{"compound": "SrMg2InSn2", "space_group": "P-3m1", "method": "r2SCAN meta-GGA", "shear modulus [GPa]": 8.8, "Young's modulus [GPa]": 24.5, "Poisson ratio": 0.39, "density [g/cm³]": 4.93, "hydrostatic bulk modulus [GPa]": 36.5, "universal anisotropy index": 48}
{"compound": "Sr2PdAgN", "space_group": "P4/mmm", "method": "r2SCAN meta-GGA", "shear modulus [GPa]": 30.2, "Young's modulus [GPa]": 78.0, "Poisson ratio": 0.29, "density [g/cm³]": 5.96, "hydrostatic bulk modulus [GPa]": 59.8, "universal anisotropy index": 0.62}
{"compound": "Sc3Zr2In4", "space_group": "C2/m", "method": "r2SCAN meta-GGA", "shear modulus [GPa]": 33.8, "Young's modulus [GPa]": 88.9, "Poisson ratio": 0.32, "density [g/cm³]": 6.35, "hydrostatic bulk modulus [GPa]": 80.3, "universal anisotropy index": 5.9}
{"compound": "FeNi9Ga2", "space_group": "P4/mmm", "method": "r2SCAN meta-GGA", "shear modulus [GPa]": 98.9, "Young's modulus [GPa]": 256, "Poisson ratio": 0.29, "density [g/cm³]": 9.10, "hydrostatic bulk modulus [GPa]": 205, "universal anisotropy index": 0.94}